Calculated properties

crystal; symmetry; system; theory; result
ordered Cd0.8Zn0.2S0.2Te0.8; R3m; under biaxial strain of -1.5% in the (11-20) plane, other dimensions fixed; LDA; "energy relative to the unstrained cell 5.013 meV/atom; mean in-plane stress, positive in tension -1.815 GPa"
ordered ZnSe0.5Te0.5; R3m; biaxial ε∥ = +1%, (0001) plane; Stillinger-Weber (force field); "energy relative to the unstrained cell 2.307 meV/atom; mean in-plane stress, positive in tension 1.392 GPa"
CaWO4; I41/a; +2.25% shear strain between [110] and [001]; PBEsol; "energy relative to the unstrained cell 0.591 meV/atom; shear stress 0.658 GPa"
AlBN2; R3m; biaxial ε∥ = +1%, (0001) plane; PET-MAD-S 1.6 (machine-learned potential); "energy relative to the unstrained cell 2.807 meV/atom; mean in-plane stress, positive in tension 5.593 GPa"